{"compound": "BaLaIr4Ge4", "space_group": "P4/mmm, tetragonal", "method": "DFT-r2SCAN", "net magnetic moment μ [μB per atom]": 0.00}
{"compound": "Bi24VSb7Te48", "space_group": "P1, triclinic", "method": "r²SCAN+rVV10", "G [GPa]": 7, "tensile modulus [GPa]": 20}
{"compound": "YBO3", "space_group": "Cmcm, orthorhombic", "method": "DFT-r2SCAN", "formation energy from the elements [eV/atom]": -3.38}
{"compound": "perovskite CaTiO3", "space_group": "Pnma, orthorhombic", "method": "derived from the study of a defect (r²SCAN, against HSE06's band edges), and from the study of self-trapping (r²SCAN, with the carrier's self-interaction removed)", "hole-to-proton replacement energy [eV]": -1.28}